Calculated properties

SnGeO4 (space group P2/c) by GGA-PBEsol => effective mass of electrons 0.17 m_0
W2SSe3 (space group P3m1), -2.4% (0001) biaxial strain by GFN1-xTB (tight binding) (remark: doubtful: it relaxed to a cell whose proportions differ from the given one's by over 8%) => effective mass of electrons 0.48 m_0
indium gallium aluminum nitride (InGa3Al2N6) (space group P3m1) by GGA-PBE => effective mass of electrons 0.19 m_0
SiGe (space group P2_1/m), +1.2% (001) biaxial strain by GGA-PBEsol (remark: doubtful) => effective mass of electrons 0.15 m_0
Ge3Si3N8 (space group Pm) by GGA-PBE => effective mass of electrons 0.37 m_0
KCdCO3F (space group P-6m2) by GLLB-SC => effective mass of electrons 0.50 m_0
delafossite copper indium oxide (space group R-3m), +1% (10-10) biaxial strain, out-of-plane dimension fixed by GGA-PBEsol (remark: doubtful: the gap is so narrow that the bands may be inverted) => effective mass of electrons 0.48 m_0
cesium iodide (space group Fm-3m), +3% (001) biaxial strain by GGA-PBE => effective mass of electrons 0.36 m_0 [lab value: unstrained CsI (CsCl type, Pm-3m): electron mass 0.96 m_e (polaron mass)]
Sc7InN8 (space group C2/m), +1% biaxial strain in the (010) plane by GGA-PBEsol (remark: doubtful) => effective mass of electrons 0.26 m_0
tantalum vanadium oxide (TaVO5) (space group P2_1/m), sheared by +6.75% between the [100] and [010] axes by GGA-PBEsol (remark: doubtful) => effective mass of electrons 3.78 m_0
Pb2SSe, 2D sheet, under an in-plane biaxial strain of +2% by GGA-PBE => effective mass of electrons 0.19 m_0
orthorhombic calcium titanium oxide, +1% (001) biaxial strain by GGA-PBEsol => effective mass of electrons 0.69 m_0
GeSi2O6 (space group C222), +1% uniaxial deformation along [001], cell otherwise fixed by r²SCAN => effective mass of electrons 0.53 m_0
indium aluminum antimonide (InAl5Sb6) (space group P31m), +2.4% (10-10) biaxial strain by GLLB-SC (remark: doubtful) => effective mass of electrons 0.31 m_0
Hg4Te2SeS (space group Cm) by r²SCAN => effective mass of electrons 0.48 m_0
CuPt-ordered GaInP2, +1% [0001] uniaxial strain by WC => effective mass of electrons 0.07 m_0 [lab value: GaInP2 (partially ordered, R3m): electron mass 0.08 m_e (film, from linear shift of interface free-electron to acceptor line in GaAs/GaInP2 heterostructure, magneto-photoluminescence)]